{"compound": "ZnBa", "space_group": "P6₃/mmc", "system": "(11-20)-oriented surface, 11.5 Å thick film", "method": "HISS", "work function Φ [eV]": 2.60}
{"compound": "Ga₂Cu₅Mg", "space_group": "P4/mmm", "system": "neutral Cu-site vacancy (V_Cu) (14-fold site), 32-atom simulation cell", "method": "r2SCAN meta-GGA", "electronic density of states near the Fermi level (within about 0.4 eV) [states/eV per atom]": 0.268}
{"compound": "NbTaAsP", "space_group": "Pc", "system": "neutral As-site vacancy (V_As) (site 2 of 2), 32-atom cell, chemical potentials of the pure elements", "method": "r²SCAN+SOC", "remark": "doubtful: it includes the strain energy of another functional's geometry", "ΔEf [eV]": 3.95}
{"compound": "NaK₂Cs₃P₃H₃", "space_group": "R3", "method": "DFT (PBEsol)", "remark": "doubtful", "ε(0)": 14.4}